Q: What does r2SCAN give for an O atom (bonded to 1 In and 3 Zn; 2.74 Å from the defect) at interstitial H (charge -1; as H on metal; nearest metals Ga at 1.6 Å, In at 1.9 Å, Zn at 2.7 Å, Zn at 3.0 Å and Ga at 3.2 Å) in amorphous In-Ga-Zn-O (In:Ga:Zn = 2:1:3) (remark: such values missed their lab check; a learned potential made the glass; usually not the lowest form at this charge)?
A: The oxygen-17 quadrupolar coupling C_Q is 2.20 MHz and the η (EFG) is 0.77.

Task: estimate the LAK on r²SCAN geometries result for an O atom (bonded to 2 Ga and 2 Zn; 3.34 Å from the defect) at an O vacancy holding one H (charge +1; as H on metal; the missing O was bonded to 2 Ga and 1 Zn; nearest metals Zn at 1.9 Å, Ga at 2.0 Å, Ga at 3.1 Å, Zn at 3.3 Å and Zn at 3.5 Å) in Ga-Zn-O in the amorphous phase (Ga:Zn at. ratio 1:1) (remark: such values missed their lab check; a learned potential made the glass; the sign means little, as η is near 1).
Answer: oxygen-17 quadrupolar coupling C_Q -2.48 MHz

Task: estimate the HSE06 on r²SCAN geometries result for an O atom (bonded to 3 Ga; 2.71 Å from the defect) at an O vacancy holding one H (charge +1; as H on metal; the missing O was bonded to 3 Ga; nearest metals Ga at 1.9 Å, Ga at 2.1 Å, Ga at 2.1 Å, Ga at 3.0 Å and Ga at 3.2 Å) in non-crystalline Ga₂O₃ (remark: such values missed their lab check; a learned potential made the glass).
Answer: oxygen-17 quadrupolar coupling C_Q 6.55 MHz

Task: estimate the HSE06 on r²SCAN geometries result for an O atom (bonded to 2 In and 2 Zn; 2.78 Å from the defect) at an O vacancy holding two H (charge +2; as one H on metal and a hydroxyl; the missing O was bonded to 3 In and 1 Zn; nearest metals In at 2.2 Å, In at 2.4 Å, Zn at 2.5 Å, In at 3.1 Å and In at 3.2 Å) in amorphous In-Ga-Zn-O (In:Ga:Zn = 1:3:6) (remark: such values missed their lab check; a learned potential made the glass).
Answer: oxygen-17 quadrupolar coupling C_Q 3.25 MHz

Q: What does r2SCAN give for an O atom (bonded to 3 Ga; 3.20 Å from the defect) at an O vacancy holding one H (charge -1; as H on metal; the missing O was bonded to 2 In and 1 Ga; nearest metals Ga at 1.5 Å, In at 1.8 Å, In at 2.3 Å, Ga at 3.0 Å and Ga at 3.3 Å) in In-Ga-O in the amorphous phase (In:Ga at. ratio 1:1) (remark: such values missed their lab check; a learned potential made the glass; it may ionize in a larger cell; metals trap two of the electrons, and in HSE06 such forms are almost never as stable as charge +1)?
A: The oxygen-17 quadrupolar coupling C_Q is 5.06 MHz and the η (EFG) is 0.52.

Q: What does HSE06 on r²SCAN geometries give for an O atom (neighbours Ga at 1.91 Å (which has 4 O), Ga at 1.98 Å (5 O), In at 2.27 Å (6 O), In at 2.40 Å (3 O); 2.51 Å from the defect) at an O vacancy with one H 2.6 Å away (charge -1; as H on metal; the missing O was bonded to 2 In and 1 Ga; the metals nearest to the vacant site are In at 1.4 Å, In at 1.9 Å, Ga at 2.2 Å, In at 3.4 Å and In at 3.4 Å) in amorphous In-Ga oxide (In:Ga = 2:1) (remark: such values missed their lab check; a learned potential made the glass; metals trap two of the electrons, and in HSE06 such forms are almost never as stable as charge +1)?
A: The oxygen-17 quadrupolar coupling C_Q is -4.57 MHz and the η (EFG) is 0.58.

Q: What does LAK on r²SCAN geometries give for an O atom (bonded to 2 In and 1 Zn; 3.29 Å from the defect) at an O vacancy (charge 0; the missing O was bonded to 3 In; nearest metals In at 1.7 Å, In at 2.1 Å, In at 2.5 Å, In at 3.1 Å and In at 3.1 Å) in amorphous In-Ga-Zn-O (In:Ga:Zn = 4:1:1) (remark: such values missed their lab check; a learned potential made the glass; it may ionize in a larger cell)?
A: The oxygen-17 quadrupolar coupling C_Q is 4.05 MHz.

Task: estimate the LAK on r²SCAN geometries result for an O atom (bonded to 1 In and 3 Zn; 3.38 Å from the defect) at interstitial H (charge +1; as a hydroxyl; nearest metals Zn at 2.4 Å, Zn at 2.4 Å, Zn at 2.4 Å, Zn at 2.6 Å and In at 2.7 Å) in amorphous In-Ga-Zn-O (In:Ga:Zn = 1:1:4) (remark: such values missed their lab check; a learned potential made the glass; includes a lasting rearrangement of the glass; the sign means little, as η is near 1).
Answer: oxygen-17 quadrupolar coupling C_Q 1.55 MHz

Task: estimate the HSE06 on r²SCAN geometries result for an O atom (bonded to 4 Ga; 2.95 Å from the defect) at interstitial H (charge -1; as H on metal; nearest metals Ga at 1.6 Å, Ga at 1.7 Å, Ga at 2.7 Å, Ga at 3.1 Å and Ga at 3.1 Å) in In-Ga-O in the amorphous phase (In:Ga at. ratio 1:5) (remark: such values missed their lab check; a learned potential made the glass; usually not the lowest form at this charge).
Answer: oxygen-17 quadrupolar coupling C_Q -2.56 MHz

Q: What does LAK on r²SCAN geometries give for an O atom (bonded to 1 Ga and 2 Zn; 3.53 Å from the defect) at an O vacancy with one H 2.5 Å away (charge -1; as H on metal; the missing O was bonded to 1 Ga and 3 Zn; the metals nearest to the vacant site are Ga at 1.6 Å, Zn at 1.6 Å, Zn at 1.7 Å, Zn at 2.5 Å and Ga at 3.2 Å) in Ga-Zn-O in the amorphous phase (Ga:Zn at. ratio 1:5) (remark: such values missed their lab check; a learned potential made the glass; metals trap two of the electrons, and in HSE06 such forms are almost never as stable as charge +1)?
A: The oxygen-17 quadrupolar coupling C_Q is 3.40 MHz.

Q: What does r2SCAN give for an O atom (neighbours Zn at 1.92 Å (which has 4 O), Zn at 2.02 Å (4 O), Zn at 2.05 Å (3 O), In at 2.23 Å (5 O); 2.67 Å from the defect) at interstitial H (charge -1; as H on metal; nearest metals Zn at 1.7 Å, In at 2.1 Å, In at 3.0 Å, Zn at 3.3 Å and In at 3.9 Å) in In-Zn-O in the amorphous phase (In:Zn at. ratio 2:1) (remark: such values missed their lab check; a learned potential made the glass; usually not the lowest form at this charge)?
A: The oxygen-17 quadrupolar coupling C_Q is -1.37 MHz and the η (EFG) is 0.41.

Task: estimate the r2SCAN result for an O atom (bonded to 1 In, 1 Ga and 1 Zn; 2.86 Å from the defect) at an O vacancy with one H 2.4 Å away (charge -1; as H on metal; the missing O was bonded to 3 In and 1 Ga; the metals nearest to the vacant site are Ga at 1.4 Å, In at 1.9 Å, In at 2.1 Å, In at 2.5 Å and Ga at 3.4 Å) in non-crystalline InGaZnO₄ (remark: such values missed their lab check; a learned potential made the glass; it may ionize in a larger cell; metals trap two of the electrons, and in HSE06 such forms are almost never as stable as charge +1).
Answer: oxygen-17 quadrupolar coupling C_Q 5.19 MHz and η (EFG) 0.43

Task: estimate the r2SCAN result for an O atom (bonded to 2 In and 2 Zn; to 1 In and 3 Zn without the defect; 2.99 Å from the defect) at an O vacancy holding two H (charge +2; as one H on metal and a hydroxyl; the missing O was bonded to 4 Zn; nearest metals Zn at 1.9 Å, Zn at 1.9 Å, Zn at 2.1 Å, Zn at 3.2 Å and Zn at 3.4 Å) in In-Zn-O in the amorphous phase (In:Zn at. ratio 1:3) (remark: such values missed their lab check; a learned potential made the glass; the sign means little, as η is near 1).
Answer: oxygen-17 quadrupolar coupling C_Q -1.25 MHz and η (EFG) 0.92

Q: What does r2SCAN give for an O atom (bonded to 1 In and 2 Ga at 1.85 to 2.09 Å) in amorphous In-Ga-Zn-O (In:Ga:Zn = 1:2:1) (defect-free, quenched sample 8) (remark: such values missed their lab check; a learned potential made the glass)?
A: The oxygen-17 quadrupolar coupling C_Q is 5.22 MHz and the η (EFG) is 0.89.

Task: estimate the HSE06 on r²SCAN geometries result for an O atom (bonded to 2 Ga and 1 Zn; 3.98 Å from the defect) at an O vacancy (charge 0; the missing O was bonded to 1 In and 2 Ga; nearest metals Ga at 1.3 Å, In at 1.9 Å, Ga at 2.0 Å, Zn at 3.3 Å and Ga at 3.4 Å) in amorphous In-Ga-Zn oxide (In:Ga:Zn = 1:4:1) (remark: such values missed their lab check; a learned potential made the glass).
Answer: oxygen-17 quadrupolar coupling C_Q 5.73 MHz

Q: What does r2SCAN give for an O atom (bonded to 3 Ga; 2.44 Å from the defect) at interstitial H (charge -1; as H on metal; nearest metals Ga at 1.7 Å, Ga at 1.8 Å, Ga at 2.8 Å, Ga at 3.0 Å and Ga at 3.6 Å) in Ga-Zn-O in the amorphous phase (Ga:Zn at. ratio 5:1) (remark: such values missed their lab check; a learned potential made the glass; usually not the lowest form at this charge; includes a lasting rearrangement of the glass)?
A: The oxygen-17 quadrupolar coupling C_Q is 5.27 MHz and the η (EFG) is 0.15.

Task: estimate the HSE06 on r²SCAN geometries result for an O atom (bonded to 2 In and 1 Zn; 2.63 Å from the defect) at interstitial H (charge -1; as a hydroxyl; nearest metals Zn at 2.5 Å, Zn at 2.6 Å, Ga at 2.7 Å, In at 2.7 Å and In at 2.8 Å) in amorphous In-Ga-Zn-O (In:Ga:Zn = 5:1:6) (remark: such values missed their lab check; a learned potential made the glass; it may ionize in a larger cell; metals trap two of the electrons, and in HSE06 such forms are almost never as stable as charge +1; includes a lasting rearrangement of the glass).
Answer: oxygen-17 quadrupolar coupling C_Q 4.94 MHz

Task: estimate the HSE06 on r²SCAN geometries result for an O atom (bonded to 1 In and 2 Ga at 1.84 to 2.13 Å) in In-Ga-O in the amorphous phase (In:Ga at. ratio 1:2) (defect-free, quenched sample 5) (remark: such values missed their lab check; a learned potential made the glass).
Answer: oxygen-17 quadrupolar coupling C_Q 5.69 MHz

Q: What does r2SCAN give for an O atom (bonded to 3 In and 1 Ga at 1.87 to 2.30 Å) in amorphous In-Ga-Zn-O (In:Ga:Zn = 3:2:1) (defect-free, quenched sample 4) (remark: such values missed their lab check; a learned potential made the glass)?
A: The oxygen-17 quadrupolar coupling C_Q is 2.64 MHz and the η (EFG) is 0.34.

Q: What does HSE06 on r²SCAN geometries give for an O atom (bonded to 2 In and 2 Zn; 3.05 Å from the defect) at interstitial H (charge -1; as a hydroxyl; nearest metals Zn at 2.4 Å, Zn at 2.5 Å, In at 2.9 Å, Zn at 3.0 Å and In at 3.1 Å) in In-Zn-O in the amorphous phase (In:Zn at. ratio 1:2) (remark: such values missed their lab check; a learned potential made the glass; it may ionize in a larger cell; metals trap two of the electrons, and in HSE06 such forms are almost never as stable as charge +1; includes a lasting rearrangement of the glass)?
A: The oxygen-17 quadrupolar coupling C_Q is -2.86 MHz.

Q: What does HSE06 on r²SCAN geometries give for an O atom (bonded to 4 In at 2.08 to 2.50 Å) in In-Zn-O in the amorphous phase (In:Zn at. ratio 5:1) (defect-free, quenched sample 6) (remark: such values missed their lab check; a learned potential made the glass)?
A: The oxygen-17 quadrupolar coupling C_Q is 3.71 MHz.

Task: estimate the LAK on r²SCAN geometries result for an O atom (of a hydroxyl; neighbours Ga at 1.93 Å (which has 3 O), In at 2.27 Å (6 O), Zn at 2.28 Å (5 O); H at 1.004 Å; 1.0 Å from the defect) at interstitial H (charge -1; as a hydroxyl; nearest metals Zn at 2.5 Å, In at 2.6 Å, In at 2.6 Å, Ga at 2.6 Å and In at 2.9 Å) in amorphous In-Ga-Zn-O (In:Ga:Zn = 3:1:1) (remark: such values missed their lab check; a learned potential made the glass; metals trap two of the electrons, and in HSE06 such forms are almost never as stable as charge +1; includes a lasting rearrangement of the glass).
Answer: oxygen-17 quadrupolar coupling C_Q -4.33 MHz and η (EFG) 0.53

Task: estimate the HSE06 on r²SCAN geometries result for an O atom (bonded to 1 In and 3 Zn; 3.74 Å from the defect) at an O vacancy (charge 0; the missing O was bonded to 1 In, 1 Ga and 1 Zn; nearest metals Ga at 1.7 Å, Zn at 1.9 Å, In at 2.4 Å, Zn at 3.0 Å and Zn at 3.5 Å) in amorphous In-Ga-Zn-O (In:Ga:Zn = 4:2:3) (remark: such values missed their lab check; a learned potential made the glass; the sign means little, as η is near 1).
Answer: oxygen-17 quadrupolar coupling C_Q -2.04 MHz

Task: estimate the HSE06 on r²SCAN geometries result for an O atom (bonded to 2 Ga and 1 Zn; 3.92 Å from the defect) at an O vacancy holding one H (charge +1; as H on metal; the missing O was bonded to 1 Ga and 2 Zn; nearest metals Ga at 1.7 Å, Zn at 2.0 Å, Zn at 2.1 Å, Ga at 3.0 Å and Zn at 3.4 Å) in Ga-Zn-O in the amorphous phase (Ga:Zn at. ratio 1:2) (remark: such values missed their lab check; a learned potential made the glass).
Answer: oxygen-17 quadrupolar coupling C_Q 4.63 MHz